Computed values

When zinc-blende Si0.5Sn0.5 is calculated with HSE06, the calculated min. direct gap is 1.324 eV. When Mg2ScNbO6 [P4/mmm] is calculated with r2SCAN, the heat of formation is -2.67 eV atom⁻¹. We ran PBE on BaSc2Zr [P-6m2] and found that its heat of formation is 0.28 eV atom⁻¹. When ordered Zr0.5Ti0.5As [P-6m2] (P-6m2 configuration, 9% heteroatomic pairs) is calculated with PBEsol, the density of states within about 0.4 eV of the Fermi energy is 0.434 states/eV per atom and the energy per atom referenced to the P-6m2-ordered phase with 27% unlike pairs is 4.619 meV/atom.